scalar-relativistic LDA predicts that an isolated pair of neutral Os and Tl atoms (lowest electronic state found, relative to the separate atoms) (remark: not checked against measurements) has a pair interaction energy at an interatomic distance of 0.45 Å of 8043.9 eV, a pair interaction energy at an interatomic distance of 0.5 Å of 5576.5 eV, a pair interaction energy at an interatomic distance of 0.6 Å of 2881.9 eV, a pair interaction energy at an interatomic distance of 0.7 Å of 1605.2 eV, a pair interaction energy at an interatomic distance of 0.8 Å of 933.1 eV and a pair interaction energy at an interatomic distance of 0.9 Å of 560.6 eV.
scalar-relativistic PBE0 gives the osmium–mercury neutral-atom pair in isolation (lowest-energy electronic solution found, vs. two non-interacting atoms) (remark: not checked against measurements; lacks spin-orbit coupling, which matters here) a pair interaction energy at an interatomic distance of 2 Å of 4.605 eV, a pair interaction energy at an interatomic distance of 2.2 Å of 1.491 eV, a pair interaction energy at an interatomic distance of 2.4 Å of 0.246 eV and a pair interaction energy at an interatomic distance of 2.6 Å of -0.155 eV.